Formula & Symmetry & Method & Electron effective mass [electron masses] \\
\hline
Y2FeSbO7 & Imma & r2SCAN+U & 4.90 \\
HgC4N2H4Cl2 & C2/m & r2SCAN+rVV10 & 1.80 \\
K3AgO2 & Pnnm & r2SCAN & 0.97 \\
La2MgO4 & I4/mmm, #139 & r2SCAN & 0.58 \\
C28H32O4S2 & P-1, #2 & r2SCAN+rVV10 & 5.70 \\
TlBeF3 & Pnma, #62 & r2SCAN & 0.65 \\
Li4RhOsO6 & C2, #5 & r2SCAN & 3.50 \\
RbCrP2Se7 & C2, #5 & r2SCAN+rVV10 & 1.40 \\
Na2Ga2SeS2 & C2/m, #12 & r2SCAN & 0.33 \\
FeAmO3 & Pnma & r2SCAN+U & 7.50 \\
Li2SrTiO4 & P3121, #152 & r2SCAN & 0.94 \\
RbScW2O8 & P-3m1, #164 & r2SCAN & 1.30 \\
Al2TeSCl2 & Cm & r2SCAN+rVV10 & 0.49 \\
NaCuZn2Cl6 & C2/c, #15 & r2SCAN+rVV10 & 0.43 \\
ikaite (CaCO3·6H2O) & - & r2SCAN+rVV10 & 0.59 \\
CaLaAgFeO6 & P1, #1 & r2SCAN+U & 1.60 \\